{"formula": "CdI2-type hafnium diselenide", "case": "two-dimensional structure, 1 monolayer", "xc": "DFT-LDA", "EA [eV]": 5.24}
{"formula": "KO3Cl", "sg": "Pnma", "case": "(100) surface, 20.7 Å film", "xc": "HSE06@PBE", "IP [eV]": 7.64}
{"formula": "FeSe", "sg": "P4/nmm", "case": "sheet, 3 layers", "xc": "rev-vdW-DF2", "remark": "doubtful", "near-Fermi-level density of states (DOS, window half-width ≈ 0.2 eV) [states/eV per atom]": 0.743}
{"formula": "InCdScO4(11-20) slab", "sg": "R3m", "case": "3.4-Å-thick slab", "xc": "PBE0", "IP [eV]": 7.33}